[scalar-relativistic r2SCAN] isolated neutral Li–C diatomic system, lowest-lying state found, unrestricted orbitals: expectation value of S² (1.2 Å apart) = 3.75, expectation value of S² (1.3 Å apart) = 3.75, expectation value of S² (1.4 Å apart) = 3.75, expectation value of S² (1.5 Å apart) = 3.75
[scalar-relativistic r2SCAN] isolated neutral Kr–Re diatomic system, lowest-lying state found, unrestricted orbitals: expectation value of S² (0.35 Å apart) = 0.77, expectation value of S² (0.4 Å apart) = 0.77, expectation value of S² (0.45 Å apart) = 0.77, expectation value of S² (0.5 Å apart) = 0.77, expectation value of S² (0.6 Å apart) = 0.76, expectation value of S² (0.7 Å apart) = 0.76
[scalar-relativistic r2SCAN] isolated neutral Si–Hg diatomic system, lowest-lying state found, unrestricted orbitals: expectation value of S² (0.6 Å apart) = 0.00, expectation value of S² (0.7 Å apart) = 0.00, expectation value of S² (0.8 Å apart) = 0.00, expectation value of S² (0.9 Å apart) = 2.01, expectation value of S² (1 Å apart) = 2.01, expectation value of S² (1.1 Å apart) = 2.01
[scalar-relativistic r2SCAN] an isolated pair of neutral In and Ba atoms, lowest electronic state found, spin-unrestricted: expectation value of S² (1.4 Å apart) = 0.76, expectation value of S² (1.5 Å apart) = 0.76, expectation value of S² (1.6 Å apart) = 0.76, expectation value of S² (1.8 Å apart) = 0.76, expectation value of S² (2 Å apart) = 0.76, expectation value of S² (2.2 Å apart) = 0.76
[scalar-relativistic r2SCAN] an isolated pair of neutral B and Mg atoms, lowest electronic state found, spin-unrestricted: expectation value of S² (0.07 Å apart) = 0.76, expectation value of S² (0.1 Å apart) = 0.76, expectation value of S² (0.125 Å apart) = 0.76, expectation value of S² (0.15 Å apart) = 0.76, expectation value of S² (0.2 Å apart) = 0.77, expectation value of S² (0.25 Å apart) = 3.76
[scalar-relativistic r2SCAN] isolated neutral V–Cs diatomic system, lowest-lying state found, unrestricted orbitals: expectation value of S² (0.7 Å apart) = 0.00, expectation value of S² (0.8 Å apart) = 0.00, expectation value of S² (0.9 Å apart) = 0.00, expectation value of S² (1 Å apart) = 2.02, expectation value of S² (1.1 Å apart) = 2.01, expectation value of S² (1.2 Å apart) = 6.01
[scalar-relativistic r2SCAN] isolated neutral Mo–Ru diatomic system, lowest-lying state found, unrestricted orbitals: expectation value of S² (0.7 Å apart) = 6.00, expectation value of S² (0.8 Å apart) = 2.03, expectation value of S² (0.9 Å apart) = 2.03, expectation value of S² (1 Å apart) = 2.03, expectation value of S² (1.1 Å apart) = 1.03, expectation value of S² (1.2 Å apart) = 2.01
[scalar-relativistic r2SCAN] isolated neutral Kr–Hf diatomic system, lowest-lying state found, unrestricted orbitals: expectation value of S² (0.35 Å apart) = 0.00, expectation value of S² (0.4 Å apart) = 0.00, expectation value of S² (0.45 Å apart) = 2.01, expectation value of S² (0.5 Å apart) = 0.07, expectation value of S² (0.6 Å apart) = 0.00, expectation value of S² (0.7 Å apart) = 0.00
[scalar-relativistic r2SCAN] isolated neutral Sc–W diatomic system, lowest-lying state found, unrestricted orbitals: expectation value of S² (0.7 Å apart) = 0.75, expectation value of S² (0.8 Å apart) = 0.76, expectation value of S² (0.9 Å apart) = 0.75, expectation value of S² (1 Å apart) = 0.75, expectation value of S² (1.1 Å apart) = 0.76, expectation value of S² (1.2 Å apart) = 0.75
[scalar-relativistic r2SCAN] an isolated pair of neutral Li and O atoms, lowest electronic state found, spin-unrestricted: expectation value of S² (0.05 Å apart) = 0.75, expectation value of S² (0.07 Å apart) = 0.75, expectation value of S² (0.1 Å apart) = 0.75, expectation value of S² (0.125 Å apart) = 0.75, expectation value of S² (0.15 Å apart) = 0.75, expectation value of S² (0.2 Å apart) = 0.75
[scalar-relativistic r2SCAN] isolated neutral I–Bi diatomic system, lowest-lying state found, unrestricted orbitals: expectation value of S² (1.5 Å apart) = 2.01, expectation value of S² (1.6 Å apart) = 2.01, expectation value of S² (1.8 Å apart) = 2.01, expectation value of S² (2 Å apart) = 2.01, expectation value of S² (2.2 Å apart) = 2.01, expectation value of S² (2.4 Å apart) = 2.01
[scalar-relativistic r2SCAN] isolated neutral Ni–Hg diatomic system, lowest-lying state found, unrestricted orbitals: expectation value of S² (0.8 Å apart) = 0.00, expectation value of S² (0.9 Å apart) = 2.01, expectation value of S² (1 Å apart) = 2.01, expectation value of S² (1.1 Å apart) = 2.04, expectation value of S² (1.2 Å apart) = 0.00, expectation value of S² (1.3 Å apart) = 0.00
[scalar-relativistic r2SCAN] isolated neutral Si–Bi diatomic system, lowest-lying state found, unrestricted orbitals: expectation value of S² (0.25 Å apart) = 3.75, expectation value of S² (0.3 Å apart) = 3.75, expectation value of S² (0.35 Å apart) = 3.76, expectation value of S² (0.4 Å apart) = 3.76, expectation value of S² (0.45 Å apart) = 3.75, expectation value of S² (0.5 Å apart) = 3.76
[scalar-relativistic r2SCAN] an isolated pair of neutral Ni and Y atoms, lowest electronic state found, spin-unrestricted: expectation value of S² (0.6 Å apart) = 3.76, expectation value of S² (0.7 Å apart) = 0.80, expectation value of S² (0.8 Å apart) = 0.78, expectation value of S² (0.9 Å apart) = 0.78, expectation value of S² (1 Å apart) = 0.80, expectation value of S² (1.1 Å apart) = 0.83
[scalar-relativistic r2SCAN] isolated neutral N–Au diatomic system, lowest-lying state found, unrestricted orbitals: expectation value of S² (0.5 Å apart) = 2.01, expectation value of S² (0.6 Å apart) = 2.01, expectation value of S² (0.7 Å apart) = 2.01, expectation value of S² (0.8 Å apart) = 2.01, expectation value of S² (0.9 Å apart) = 2.00, expectation value of S² (1 Å apart) = 2.00
[scalar-relativistic r2SCAN] isolated neutral Hf–Au diatomic system, lowest-lying state found, unrestricted orbitals: expectation value of S² (1 Å apart) = 3.76, expectation value of S² (1.1 Å apart) = 3.76, expectation value of S² (1.2 Å apart) = 3.76, expectation value of S² (1.3 Å apart) = 3.76, expectation value of S² (1.4 Å apart) = 3.76, expectation value of S² (1.5 Å apart) = 3.76
[scalar-relativistic r2SCAN] isolated neutral N–Ca diatomic system, lowest-lying state found, unrestricted orbitals: expectation value of S² (1.5 Å apart) = 0.76, expectation value of S² (1.6 Å apart) = 0.76, expectation value of S² (1.8 Å apart) = 0.76
[scalar-relativistic r2SCAN] an isolated pair of neutral Si and Ga atoms, lowest electronic state found, spin-unrestricted: expectation value of S² (1.1 Å apart) = 0.76, expectation value of S² (1.2 Å apart) = 0.76, expectation value of S² (1.3 Å apart) = 0.76, expectation value of S² (1.4 Å apart) = 0.76, expectation value of S² (1.5 Å apart) = 0.76, expectation value of S² (1.6 Å apart) = 0.76
[scalar-relativistic r2SCAN] isolated neutral Pd–Tl diatomic system, lowest-lying state found, unrestricted orbitals: expectation value of S² (0.9 Å apart) = 0.75, expectation value of S² (1 Å apart) = 3.76, expectation value of S² (1.1 Å apart) = 3.76, expectation value of S² (1.2 Å apart) = 3.76, expectation value of S² (1.3 Å apart) = 0.76, expectation value of S² (1.4 Å apart) = 0.78
[scalar-relativistic r2SCAN] isolated neutral He–Zr diatomic system, lowest-lying state found, unrestricted orbitals: expectation value of S² (0.07 Å apart) = 12, expectation value of S² (0.1 Å apart) = 12, expectation value of S² (0.125 Å apart) = 6.00, expectation value of S² (0.15 Å apart) = 6.00, expectation value of S² (0.2 Å apart) = 12, expectation value of S² (0.25 Å apart) = 12
[scalar-relativistic r2SCAN] an isolated pair of neutral Na and W atoms, lowest electronic state found, spin-unrestricted: expectation value of S² (2 Å apart) = 8.90, expectation value of S² (2.2 Å apart) = 8.91, expectation value of S² (2.4 Å apart) = 8.92, expectation value of S² (2.6 Å apart) = 8.95
[scalar-relativistic r2SCAN] isolated neutral C–Nb diatomic system, lowest-lying state found, unrestricted orbitals: expectation value of S² (0.4 Å apart) = 3.76, expectation value of S² (0.45 Å apart) = 3.76, expectation value of S² (0.5 Å apart) = 3.75, expectation value of S² (0.6 Å apart) = 3.75, expectation value of S² (0.7 Å apart) = 3.75, expectation value of S² (0.8 Å apart) = 3.76
[scalar-relativistic r2SCAN] an isolated pair of neutral Ar and Sb atoms, lowest electronic state found, spin-unrestricted: expectation value of S² (3.25 Å apart) = 3.75, expectation value of S² (3.5 Å apart) = 3.75, expectation value of S² (3.75 Å apart) = 3.75
[scalar-relativistic r2SCAN] an isolated pair of neutral Ar and Re atoms, lowest electronic state found, spin-unrestricted: expectation value of S² (3.5 Å apart) = 8.79
[scalar-relativistic r2SCAN] isolated neutral Cr–Co diatomic system, lowest-lying state found, unrestricted orbitals: expectation value of S² (1.8 Å apart) = 5.08, expectation value of S² (2 Å apart) = 5.55
[scalar-relativistic r2SCAN] isolated neutral Li–Lu diatomic system, lowest-lying state found, unrestricted orbitals: expectation value of S² (1.5 Å apart) = 2.09, expectation value of S² (1.6 Å apart) = 2.10, expectation value of S² (1.8 Å apart) = 2.13, expectation value of S² (2 Å apart) = 2.15, expectation value of S² (2.2 Å apart) = 2.17, expectation value of S² (2.4 Å apart) = 2.18
[scalar-relativistic r2SCAN] isolated neutral Li–Zn diatomic system, lowest-lying state found, unrestricted orbitals: expectation value of S² (0.07 Å apart) = 3.75, expectation value of S² (0.1 Å apart) = 3.75, expectation value of S² (0.125 Å apart) = 3.75, expectation value of S² (0.15 Å apart) = 3.75, expectation value of S² (0.2 Å apart) = 3.75, expectation value of S² (0.25 Å apart) = 3.75
[scalar-relativistic r2SCAN] an isolated pair of neutral K and Ti atoms, lowest electronic state found, spin-unrestricted: expectation value of S² (0.2 Å apart) = 0.78, expectation value of S² (0.25 Å apart) = 3.75, expectation value of S² (0.3 Å apart) = 3.75, expectation value of S² (0.35 Å apart) = 3.75, expectation value of S² (0.4 Å apart) = 0.76, expectation value of S² (0.45 Å apart) = 0.75
[scalar-relativistic r2SCAN] isolated neutral Cu–Ag diatomic system, lowest-lying state found, unrestricted orbitals: expectation value of S² (0.3 Å apart) = 1.00, expectation value of S² (0.35 Å apart) = 2.01, expectation value of S² (0.4 Å apart) = 2.02, expectation value of S² (0.45 Å apart) = 2.12, expectation value of S² (0.5 Å apart) = 0.00, expectation value of S² (0.6 Å apart) = 0.00
[scalar-relativistic r2SCAN] isolated neutral Be–Al diatomic system, lowest-lying state found, unrestricted orbitals: expectation value of S² (1.2 Å apart) = 3.75, expectation value of S² (1.3 Å apart) = 3.75, expectation value of S² (1.4 Å apart) = 3.75, expectation value of S² (1.5 Å apart) = 3.76, expectation value of S² (1.6 Å apart) = 3.76, expectation value of S² (1.8 Å apart) = 3.77
[scalar-relativistic r2SCAN] isolated neutral Cd–Ta diatomic system, lowest-lying state found, unrestricted orbitals: expectation value of S² (2.6 Å apart) = 8.77, expectation value of S² (2.8 Å apart) = 8.77
[scalar-relativistic r2SCAN] isolated neutral Rh–Hf diatomic system, lowest-lying state found, unrestricted orbitals: expectation value of S² (1.4 Å apart) = 0.76, expectation value of S² (1.5 Å apart) = 0.76, expectation value of S² (1.6 Å apart) = 0.76, expectation value of S² (1.8 Å apart) = 0.76, expectation value of S² (2 Å apart) = 0.77